Calculated properties

Within HSE, NbWGeC3 in P3m1, no. 156 is found to have a density of states within about 0.2 eV of the Fermi energy of 0.278 states/eV per atom, a Hill shear modulus of 88.47 GPa, an isotropic Young's modulus in the Voigt–Reuss–Hill (VRH) scheme of 234.2 GPa, an elastic stiffness coefficient c11 of 371.3 GPa, an elastic stiffness coefficient c12 of 128.1 GPa and an elastic stiffness coefficient c13 of 142.5 GPa.
Within SCAN, NbIr3 in Pm-3m (+1.5% biaxial strain in the (001) plane) is found to have a density of states within about 0.2 eV of the Fermi energy of 0.343 states/eV per atom, an average Fermi velocity of 6.472 10⁵ m/s, a strain energy of 13.05 meV per atom and a half-trace of the in-plane stress tensor (compression negative) of 9.491 GPa.
Ti2PdSi2 in Immm, no. 71 was studied in r²SCAN, where its density of states within about 0.2 eV of the Fermi energy equals 0.696 states/eV per atom.
ZrTiGe in I4/mmm, no. 139 was studied in HSE, where its density of states within about 0.2 eV of the Fermi energy equals 0.744 states/eV per atom.
TiPt2Se5Te in Cm, no. 8 (at 6 GPa) was studied in BEEF-vdW, where its density of states within about 0.2 eV of the Fermi energy equals 0.210 states/eV per atom.
Within GGA-PBEsol, Hf2ZrN in Cmmm, no. 65 (+2.4% uniaxial strain along [010], other dimensions held) is found to have a density of states within about 0.2 eV of the Fermi energy of 0.471 states/eV per atom, an average Fermi velocity of 3.744 10⁵ m/s, a strain energy of 7.279 meV per atom and a uniaxial normal stress (compression negative) of 5.540 GPa.
Ga5N4As in Imm2, no. 44 was studied in DFT-LDA, where its density of states within about 0.2 eV of the Fermi energy equals 0.063 states/eV per atom.
Within HSE, LaAgZn2 in R3m, no. 160 is found to have a density of states within about 0.2 eV of the Fermi energy of 0.692 states/eV per atom and an average Fermi velocity of 4.347 10⁵ m/s.
InNiBi in F-43m, no. 216 was studied in r²SCAN, where its density of states within about 0.2 eV of the Fermi energy equals 0.394 states/eV per atom, its average Fermi velocity equals 7.799 10⁵ m/s, its Hill shear modulus equals 28.84 GPa, its isotropic Young's modulus in the Voigt–Reuss–Hill (VRH) scheme equals 77.44 GPa, its elastic stiffness coefficient c11 equals 140.1 GPa and its elastic stiffness coefficient c12 equals 53.06 GPa.
Within DFT-LDA, VIrGa in P-62m, no. 189 is found to have a density of states within about 0.2 eV of the Fermi energy of 0.541 states/eV per atom.
CaLaNiCu in Amm2, no. 38 was studied in HSEsol, where its density of states within about 0.2 eV of the Fermi energy equals 0.578 states/eV per atom and its average Fermi velocity equals 4.103 10⁵ m/s.
Within r²SCAN+rVV10, TiVSi in P4/nmm, no. 129 (+2% uniaxial strain along [100], other dimensions held) is found to have a density of states within about 0.2 eV of the Fermi energy of 0.528 states/eV per atom.
Within r²SCAN, WMoSi2C4 in P3m1 (+1% uniaxial strain along [0001]) is found to have a density of states within about 0.2 eV of the Fermi energy of 0.385 states/eV per atom, a strain energy of 1.519 meV per atom and a uniaxial normal stress (compression negative) of 4.197 GPa.
Within GGA-PBEsol, BaCa4Cd in P4/mmm, no. 123 (-3% biaxial strain in the (001) plane) is found to have a density of states within about 0.2 eV of the Fermi energy of 1.327 states/eV per atom and a half-trace of the in-plane stress tensor (compression negative) of -0.728 GPa.
Zr4CN in Cmmm (+2% biaxial strain in the (010) plane, other dimensions held) was studied in r²SCAN, where its density of states within about 0.2 eV of the Fermi energy equals 0.542 states/eV per atom, its strain energy equals 16.89 meV per atom and its half-trace of the in-plane stress tensor (compression negative) equals 7.798 GPa.
ZrPd in P4/nmm, no. 129 (on the lattice of TaPd) was studied in r²SCAN+SOC, where its density of states within about 0.2 eV of the Fermi energy equals 0.720 states/eV per atom.
Within GGA-PBEsol, BePd2 in I4/mmm, no. 139 is found to have a density of states within about 0.2 eV of the Fermi energy of 0.330 states/eV per atom, an average Fermi velocity of 7.957 10⁵ m/s, an orientationally averaged unscreened plasma frequency of 7.036 eV, a bare in-plane plasma frequency ωp,ab of 7.347 eV, an intraband plasma frequency ωp (E ∥ c) of 6.369 eV and a ρ × λ (directional average) of 8.599 10⁻¹⁶ Ω m².
HfS in P6_3/mmc, no. 194 was studied in r²SCAN, where its density of states within about 0.2 eV of the Fermi energy equals 0.279 states/eV per atom and its average Fermi velocity equals 5.305 10⁵ m/s.
Within LDA (VWN), CoPtW2P4 in P-3m1, no. 164 (on the lattice of CoNiW2P4) is found to have a density of states within about 0.2 eV of the Fermi energy of 0.298 states/eV per atom.
Within LAK, V3MoN4 in P-6m2, no. 187 is found to have a density of states within about 0.2 eV of the Fermi energy of 0.324 states/eV per atom.
Within r²SCAN, Mn3Pb in Fm-3m, no. 225 (on the lattice of Mn3Ge) is found to have a density of states within about 0.2 eV of the Fermi energy of 0.583 states/eV per atom, an average Fermi velocity of 2.899 10⁵ m/s, a spin polarization around the Fermi energy of 48.00 % and a largest on-site spin moment of 3.052 Bohr magnetons.
Within GGA-PBEsol, ordered Mg0.75Cd0.125Zn0.125 in I4/mmm, no. 139 is found to have a density of states within about 0.2 eV of the Fermi energy of 0.378 states/eV per atom.
ordered AlSb0.5As0.5 in P4/mmm, no. 123 (+1.2% uniaxial strain along [110]) was studied in HSE, where its density of states within about 0.2 eV of the Fermi energy equals 0.383 states/eV per atom, its average Fermi velocity equals 7.583 10⁵ m/s, its strain energy equals 1.542 meV per atom and its uniaxial normal stress (compression negative) equals 1.711 GPa.
Within HSE, IrPtCu2Al4 in Cmm2 is found to have a density of states within about 0.2 eV of the Fermi energy of 0.225 states/eV per atom.